According to optB88-vdW, KFeAgF6 (potassium iron silver fluoride) (space group C2) (remark: doubtful: it includes the strain energy of another functional's geometry) has a ΔHf of -2.20 eV per atom.
According to PBEsol, CN4NbW4 (space group P3m1) has a ΔHf of -0.44 eV per atom.